Simulation summary

* germanium selenide (100) [Pnma] on top of tin dioxide (101) [P42/mnm]: r²SCAN+rVV10 work of separation W_sep 0.716 J m-2, smallest cross-interface atomic separation 1.95 Å, interface dipole potential step ΔV -0.939 eV
* TiW(110) [Fd-3m] [bcc (110)] on top of indium antimonide (110) [F-43m]: r²SCAN+rVV10 (remark: this method failed a lab check: work of separation) work of separation W_sep 2.48 J m-2
* indium monoselenide (0001) [P-6m2] on top of ceria(111) [Fm-3m]: r²SCAN+rVV10 work of separation W_sep 0.416 J m-2, smallest cross-interface atomic separation 3.39 Å, interface dipole potential step ΔV -0.386 eV
* I-42m Cu2CdSiTe4(001) on F-43m ZnTe(100): r²SCAN+rVV10 work of separation W_sep 0.914 J m-2, smallest cross-interface atomic separation 2.54 Å, interface dipole potential step ΔV -0.676 eV
* magnesium stannide (111) [Fm-3m] on top of calcium oxide (100) [Fm-3m]: r²SCAN+rVV10 work of separation W_sep 0.771 J m-2, smallest cross-interface atomic separation 2.04 Å, interface dipole potential step ΔV 1.73 eV
* silver(111) [Fm-3m] on top of calcium iodide (0001) [P-3m1]: r²SCAN+rVV10 (remark: this method failed a lab check: work of separation) work of separation W_sep 0.326 J m-2
* tantalum(V) nitride (110) [Cmcm] on top of Sr3BiN(100) [Pm-3m]: r²SCAN+rVV10 work of separation W_sep 1.99 J m-2, smallest cross-interface atomic separation 1.84 Å, interface dipole potential step ΔV 1.85 eV
* CuPN2(110) [I-42d] on top of molybdenum disulfide (0001) [P63/mmc]: r²SCAN+rVV10 work of separation W_sep 0.471 J m-2, smallest cross-interface atomic separation 2.22 Å, interface dipole potential step ΔV 0.420 eV